Simulation summary

Cl interface diffusion at the Mo(110) ∥ TaN(0001) CSL interface (WC-type TaN, N termination), domain-matched at 15:14 surface unit cells, 0.4° twist, TaN carrying strains of 1.4% and -0.7% | RPBE (remark: the same calculation in r2SCAN missed its lab check; an idealized interface) | activation energy Q for diffusion parallel to [$\bar{1}$11], incl. any defect formation: 3.77 eV | activation energy Q for diffusion parallel to [1$\bar{1}$2], incl. any defect formation: 2.54 eV | minimum activation energy over directions, referenced to bulk diffusion: -0.46 eV | effective boundary activation energy with segregation, Q$_{gb}$ + E$_{seg}$, minus the bulk activation energy (lowest-Q direction): -1.79 eV
Al diffusing along the (11$\bar{2}$2)[1$\bar{1}$00] STGB of hcp Ru | r2SCAN (remark: this method missed its lab check) | activation energy Q for diffusion parallel to [1$\bar{1}$00], incl. any defect formation: 4.10 eV | activation energy Q for diffusion parallel to [11$\bar{2}$$\bar{3}$], incl. any defect formation: 3.61 eV | minimum activation energy over directions, referenced to bulk diffusion: -1.15 eV | effective boundary activation energy with segregation, Q$_{gb}$ + E$_{seg}$, minus the bulk activation energy (lowest-Q direction): -1.46 eV
grain boundary diffusion of Ti along the Σ3(111)[1$\bar{1}$0] symmetric tilt boundary of fcc Ir | PBEsol (remark: the same calculation in r2SCAN missed its lab check) | activation energy Q for diffusion parallel to [1$\bar{1}$0], incl. any defect formation: 4.09 eV | activation energy Q for diffusion parallel to [11$\bar{2}$], incl. any defect formation: 4.09 eV | minimum activation energy over directions, referenced to bulk diffusion: -0.71 eV | effective boundary activation energy with segregation, Q$_{gb}$ + E$_{seg}$, minus the bulk activation energy (lowest-Q direction): -0.84 eV
N diffusion along the coincidence interface of Rh(111) with TiN(001), matched at 16:11 surface cells, rotated by 4.3°, TiN strained by 2.4% and -0.8% | RPBE (remark: the same calculation in r2SCAN missed its lab check; an idealized interface) | activation energy Q for diffusion parallel to [$\bar{1}$01], incl. any defect formation: 1.10 eV | activation energy Q for diffusion parallel to [1$\bar{2}$1], incl. any defect formation: 1.10 eV | minimum activation energy over directions, referenced to bulk diffusion: -0.03 eV | effective boundary activation energy with segregation, Q$_{gb}$ + E$_{seg}$, minus the bulk activation energy (lowest-Q direction): -1.18 eV
tantalum migration along a Σ5 [001](310) symmetric tilt grain boundary of bcc-Mo | PBEsol (remark: the same calculation in r2SCAN missed its lab check) | activation energy Q for diffusion parallel to [1$\bar{3}$0], incl. any defect formation: 3.54 eV
Nb diffusion within the Σ5 symmetric tilt grain boundary with (310) boundary plane and [001] tilt axis in fcc Rh | PBEsol (remark: the same calculation in r2SCAN missed its lab check; may depend on the cell's width) | activation energy Q for diffusion parallel to [001], incl. any defect formation: 1.69 eV | minimum activation energy over directions, referenced to bulk diffusion: -2.34 eV | effective boundary activation energy with segregation, Q$_{gb}$ + E$_{seg}$, minus the bulk activation energy (lowest-Q direction): -2.56 eV
Ga diffusion within the Σ5 symmetric tilt grain boundary with (310) boundary plane and [001] tilt axis in fcc Cu | PBEsol (remark: the same calculation in r2SCAN missed its lab check) | activation energy Q for diffusion parallel to [001], incl. any defect formation: 0.77 eV | activation energy Q for diffusion parallel to [1$\bar{3}$0], incl. any defect formation: 1.03 eV | minimum activation energy over directions, referenced to bulk diffusion: -1.20 eV | effective boundary activation energy with segregation, Q$_{gb}$ + E$_{seg}$, minus the bulk activation energy (lowest-Q direction): -1.41 eV